DFT results

compound  space group  functional  average distance between Se and its 5 nearest neighbours [Å]
SrAgBiSe3  P21/m  HSE06  2.990